Computed values

zinc-blende BP (F-43m), +3% biaxial strain in the (001) plane
functional: DFT (PBEsol)
lowest zone-centre optic mode frequency (negative when imaginary): 770.1 cm-1

trigonal Te
functional: DFT-LDA
lowest zone-centre optic mode frequency (negative when imaginary): 78.36 cm-1

Ir2Si (P63/mmc), at 20 GPa
functional: MACE-MPA-0 (machine-learned potential)
lowest zone-centre optic mode frequency (negative when imaginary): -176.4 cm-1

fluorite-type CoSi2 (Fm-3m), at 12 GPa
functional: PET-OMat-S (machine-learned potential)
lowest zone-centre optic mode frequency (negative when imaginary): 347.0 cm-1

HfTaSe4, 2D slab, under an in-plane biaxial strain of +3%
functional: PET-OMat-S (machine-learned potential)
lowest zone-centre optic mode frequency (negative when imaginary): 61.07 cm-1

tetragonal NaSnHBr2 (P4/mmm)
functional: PET-MAD-S 1.6 (machine-learned potential)
lowest zone-centre optic mode frequency (negative when imaginary): -694.9 cm-1

AuAl (Fd-3m), on the lattice of LiAl
functional: MACE-MPA-0 (machine-learned potential)
lowest zone-centre optic mode frequency (negative when imaginary): 127.3 cm-1

orthorhombic Mg2Cd2S3Se (Cmmm), (010) in-plane biaxial strain of -2%
functional: DFT (PBE)
lowest zone-centre optic mode frequency (negative when imaginary): 59.92 cm-1

hexagonal diamond Si, (10-10) in-plane biaxial strain of -0.5%
functional: PET-OMAD-S (machine-learned potential)
lowest zone-centre optic mode frequency (negative when imaginary): 81.24 cm-1

tetragonal Ba3Si2 (P4_32_12)
functional: SevenNet-l3i5 (machine-learned potential)
lowest zone-centre optic mode frequency (negative when imaginary): 29.78 cm-1

orthorhombic BaZrTi2O7 (Imma)
functional: SevenNet-0 (machine-learned potential)
lowest zone-centre optic mode frequency (negative when imaginary): -227.4 cm-1

LiScO2 (P3m1), on the lattice of LiAlO2
functional: DFT (PBE)
lowest zone-centre optic mode frequency (negative when imaginary): 16.81 cm-1
mean high-frequency relative permittivity: 3.819
static refractive index n(0) averaged over directions: 1.954
n_e − n_o: -0.003

NaZnAs (P4/nmm), +0.75% biaxial strain in the (001) plane
functional: DFT (PBEsol)
lowest zone-centre optic mode frequency (negative when imaginary): 58.15 cm-1

hexagonal Ru5Pt (P-6m2)
functional: PET-OMat-S (machine-learned potential)
lowest zone-centre optic mode frequency (negative when imaginary): 68.53 cm-1

orthorhombic GaAl3As4 (Amm2), uniaxially strained by -1.5% along [100]
functional: DFT (PBEsol)
lowest zone-centre optic mode frequency (negative when imaginary): 60.92 cm-1

hexagonal In2AlGaSe6 (P-6m2)
functional: SevenNet-0 (machine-learned potential)
lowest zone-centre optic mode frequency (negative when imaginary): -76.99 cm-1

SrHgPBr (Pmm2), +1% uniaxial strain along [010]
functional: PBE+D3(BJ)
lowest zone-centre optic mode frequency (negative when imaginary): 39.77 cm-1

zinc blende CdO, (110) in-plane biaxial strain of +2%
functional: MACE-MPA-0 (machine-learned potential)
lowest zone-centre optic mode frequency (negative when imaginary): 287.4 cm-1

rhombohedral LaYAl2O6 (R32), (0001) in-plane biaxial strain of +2.4%
functional: DFT (PBEsol)
lowest zone-centre optic mode frequency (negative when imaginary): -70.91 cm-1
mean high-frequency relative permittivity: 4.509
static refractive index n(0) averaged over directions: 2.123
n_e − n_o: -0.047

orthorhombic GeSi2 (Imm2)
functional: AM05
lowest zone-centre optic mode frequency (negative when imaginary): 99.30 cm-1

cubic CsPbF3 (Pm-3m), uniaxially strained by -1% along [001]
functional: DFT (PBEsol)
lowest zone-centre optic mode frequency (negative when imaginary): -79.45 cm-1

hexagonal Cu4S2TeSe (P-6m2)
functional: MACE-MPA-0 (machine-learned potential)
lowest zone-centre optic mode frequency (negative when imaginary): -30.20 cm-1

TaTe2, 2D slab
functional: DFT (PBE)
lowest zone-centre optic mode frequency (negative when imaginary): 105.2 cm-1

tetragonal Pt2CuAl6 (I4/mmm), (001) in-plane biaxial strain of -0.75%
functional: MACE-MPA-0 (machine-learned potential)
lowest zone-centre optic mode frequency (negative when imaginary): 84.50 cm-1